Computed values

[r2SCAN meta-GGA] LiMg3Rh2 intermetallic (No. 227), (100) slab: work function = 3.68 eV
[HSE06 hybrid DFT] yttrium aluminum chromium oxide (Y3Al3Cr2O12) (No. 230): calculated least direct gap = 5.02 eV
[r2SCAN meta-GGA] terbium cobalt silicide (TbCoSi) (No. 62) (remark: 4f moments left out): largest atomic moment = 1.04 μB, magnetisation = 0.00 T, size of the spin polarisation at Fermi level = 0.00 %, lead of parallel spins over the best other order = -35 meV per magnetic atom
[r2SCANh] AgSbSe3 (Pnma): calculated band gap = 0.00 eV
[r2SCAN+rVV10] thorium tungsten germanide (ThWGe2) (No. 62), (203) slab: surface energy = 1.49 J/m2
[r2SCAN meta-GGA] dysprosium platinum arsenide (DyPtAs) (No. 194): bulk modulus = 125 GPa
[GGA-PBEsol] AgIn8 intermetallic (No. 139): volume = 24.2 Å³/atom
[HSE06+MBD (on r2SCAN+U+rVV10's structures)] Si2Te (No. 2), scheme: MBD, parts: layers: exfoliation energy in HSE06+MBD = 20.5 meV/Å²
[r2SCAN+rVV10] YMoC2 (Pnma): net moment = 0.00 μB/atom
[r2SCAN meta-GGA] Sc2GeS (No. 141): energy of formation = -1.54 eV/atom
[r2SCAN with independent particles and HSE06's gap] Sr3(BO3)P (No. 194), gap: HSE06, wavelength: 589, thickness: 500: spread of the onset of absorption between polarisations = 0.05 eV, absorption coefficient at 589 nm = 0.00 per μm, limiting solar efficiency of a film 500 nm thick = 1.7 %, electronic permittivity by independent particles = 4.43, Abbe number = 10.2
[r2SCAN meta-GGA] calcium platinum aluminum arsenide (Ca2Pt7AlAs3) (No. 119), (116) slab: work function = 4.60 eV
[r2SCAN meta-GGA] NaCl-type ThP, (100) slab: adsorption energy of whole H2 in r2SCAN = -0.14 eV
[r2SCAN meta-GGA] Ba2PdCu intermetallic (No. 160): net moment = 0.00 μB/atom
[r2SCAN meta-GGA] Nb11Al4 (P2/m): net moment = 0.00 μB/atom
[r2SCAN+rVV10] lead yttrium telluride (PbY2Te4) (No. 10): energy of formation = -1.31 eV/atom
[r2SCAN meta-GGA] HfNiAu (I4mm), (110) surface, no spin: work function = 4.45 eV
[r2SCAN meta-GGA] LaNi2Si2 (I4/mmm): bulk modulus = 123 GPa
[r2SCAN+D4] MoSeS (Pnma): shear modulus = 34 GPa, Young's modulus = 83 GPa
[r2SCAN+rVV10] AgSeO3 (No. 12): barrier to sliding = 10.18 meV/Å²
[HSE06 hybrid DFT] strontium manganese ruthenium fluoride (Sr7MnRu8F48) (No. 1): calculated band gap = 2.30 eV
[r2SCAN meta-GGA] rubidium calcium fluoride (Rb2CaF4) (No. 139): calculated band gap = 6.80 eV
[r2SCAN+rVV10] scandium tantalum oxide (ScTa3O9) (No. 15): volume = 16.1 Å³/atom
[GGA-PBEsol] zirconium aluminum carbide (Zr4AlC2) (No. 63): density = 6.05 g/cm³, energy above competing phases = 60 meV/atom, states at Fermi level = 0.52 per eV per atom
[r2SCAN+rVV10] FeAu3In20Se32 (C2): volume = 28.1 Å³/atom
[rev-vdW-DF2] Ga8AlGe3Br32 (No. 12): volume = 32.5 Å³/atom
[r2SCAN meta-GGA] tantalum vanadium germanide (Ta4VGe3) (No. 140): energy of formation = -0.42 eV/atom
[r2SCAN+rVV10] VAu7 intermetallic (No. 225): bulk modulus = 160 GPa
[r2SCAN+U] barium titanium oxide (Ba2Ti13O22) (No. 9): bulk modulus = 156 GPa
[r2SCAN meta-GGA] PrBO3 (No. 62): energy of formation = -3.29 eV/atom
[r2SCAN+rVV10] stibnite-type BiSbSe3: density = 6.73 g/cm³, energy above competing phases = 5 meV/atom, cohesive energy = 3.05 eV/atom
[r2SCAN meta-GGA] Ti5Si2Sb (No. 140), C interstitial (C_i): binding energy of one added C atom = 0.37 eV, volume that one added C atom takes up = 5.4 Å³, change of the cell's net moment with one C atom added = 0.00 μB